Computed values

Ni4BGe (space group P4/mmm), on the lattice of Ni4BSi
functional: r2SCAN
average nearest-neighbor distance: 2.131 Å
mean distance d_avg of the 8 nearest atoms from the Ge site: 2.274 Å